DFT results

We ran r2SCAN on cubic Ru (ruthenium) (space group Fm-3m) (in uniaxial strain normal to (100), lateral lattice held) (remark: not checked against measurements; run without spin, though a magnetic state lies lower at the highest stress; approximate; only a few wavevectors were tested) and found that its σ_true at first loss of stability (by phonon softening) is 29.3 GPa and its relative elongation ΔL/L0 at the first loss of stability is 7.3 %.
We ran r2SCAN on cubic CoAl (cobalt aluminide) (space group Pm-3m) (in tension along [221], other stresses relaxed) (remark: not checked against measurements; run without spin, though a magnetic state lies lower at the highest stress; approximate; only a few wavevectors were tested) and found that its Cauchy stress at the first lattice instability (elastic type) is 32.8 GPa and its relative elongation ΔL/L0 at the first loss of stability is 17.0 %.
We ran r2SCAN on PtAl2 (space group Fm-3m) (fluorite-type structure, under a constant hydrostatic pressure of 8 GPa, in tension along [111], other stresses relaxed, stress and strain counted from the hydrostatic state) (remark: not checked against measurements; approximate; only a few wavevectors were tested) and found that its Cauchy stress at the first lattice instability (elastic type) is 11.0 GPa and its relative elongation ΔL/L0 at the first loss of stability is 9.5 %.
We ran r2SCAN on cubic RuSi (ruthenium monosilicide) (space group Pm-3m) (in biaxial tension in (110), equal strains in the plane, free along its normal) (remark: not checked against measurements; run without spin, though a magnetic state lies lower at the highest stress; approximate; only a few wavevectors were tested) and found that its σ_true at first loss of stability (by phonon softening) is 16.9 GPa and its nominal biaxial strain at the first lattice instability is 5.0 %.